DFT results

formula & method & M-CO stretch of atop CO [cm⁻¹] & C-O stretch of atop CO [cm⁻¹] \\
\hline
Pt$_{3}$In/Re/Rh(111) under +2% strain at 50 °C & RPBE harmonic vibrations & 436 & 2044 \\
Pt$_{3}$Ag on Re(0001) at 180 °C and −0.5% strain & RPBE harmonic vibrations & 437 & 2037 \\